harmonic transition-state theory on rev-vdW-DF2 predicts that the elementary step Rh(CH₂CHCH₂)(CO)₂* + O* ⟶ Rh(CH₂CHCH)(CO)₂* + OH* on O-precovered Rh(211) at 7.5 O per nm² (A = 1.07 nm²) (remark: this method missed its lab check on clean surfaces' barriers; the layer rearranges into a higher form than its reference, and a lower one may exist; may be too fast, as any rise to the separated fragments isn't counted) has a lg(k_f/s⁻¹) at 200 °C, site-normalised, unit coverages of 2.5, a lg(k_f/s⁻¹) at 300 °C, site-normalised, unit coverages of 4.3 and a lg(k_f/s⁻¹) at 400 °C, site-normalised, unit coverages of 5.6.